Simulation summary

[HSE06] InZnAu4Sr (#119) (remark: doubtful: it includes the strain energy of another functional's geometry): formation energy per atom = -0.45 eV/atom
[GGA-PBEsol] Al4VO7 (#63), titanium replacing vanadium, 1 out of 4: net μ_spin per cell = 10.97 Bohr magnetons, maximum site-projected spin moment = 2.298 Bohr magnetons
[rVV10] Hf3Zr2S2Se8 (Cm), sheet, 1 layer: formation energy per atom = -1.27 eV/atom
[GGA-PBEsol] MnSrGe (#129), (100) facet, 4.0 Å slab: average nearest-neighbour interatomic distance = 2.597 angstrom, height difference between the highest and lowest nuclei in the film = 2.397 angstrom, min. internuclear distance = 2.378 angstrom